Computed values

At the N12 level, the (100) surface of NbGaSr2O6 [#87] (t_film = 11.1 Å) shows an ionization energy of 5.67 eV.
At the r²SCAN+SOC level, the (110) surface of La2IrPd [Fm-3m] (10.1 Å film) (remark: doubtful) shows a density of states within about 0.2 eV of the Fermi level of 0.577 states/eV per atom.
According to rev-vdW-DF2, the (11-20) surface of Bi2SnHg [#166] (t_film = 4.4 Å) has a surface energy of 0.32 J/m².
At the PBEsol level, the (110) surface of MgSc2Zn [Fm-3m] (4.8 Å film) shows a work function of 3.75 eV.
At the HISS level, the (010) surface of AgRbH2Br4 [#23] (t_film = 8.1 Å) (remark: doubtful: it includes the strain energy of another functional's geometry) shows a surface energy of -0.01 J/m².
At the HSE06 level, the point defect Bi_Pd in L12 Cu3Pd (sublattice concentration 1/8) shows a density of states within about 0.4 eV of the Fermi level of 0.216 states/eV per atom.
According to MS1, Ga2NiCo2IrMn2 [#115] has a theoretical band gap of 0.00 eV.
At the vdW-DF-C09 level, CuZn3O4 [#221] shows a formation energy of -1.49 eV per atom.
According to r²SCAN+D3(BJ), Zn substituting for Ga (site 6 of 6) in Ga6AlP2As5 [Cm] (1 in 12) has a substitution energy of 0.95 eV.
At the PBEsol+DMFT level, the point defect Zn_Co in In3Co2 [#164] (sublattice concentration 1/12) (remark: doubtful: the cells may differ in a second way, such as a distortion that only some of them made, so their differences needn't come from the stated change) shows a largest lasting moment of a d shell in the paramagnet of 0.855 μB and a largest instantaneous moment of a d shell of 1.546 μB.
At the vdW-DF2 level, the (100) surface of AlHg2KS4 [#23] (t_film = 12.8 Å) shows an ionization energy of 6.28 eV.
At the PBEsol level, the (10-10) surface of La3Sb2S [#164] (t_film = 11.5 Å) shows a work function of 3.19 eV.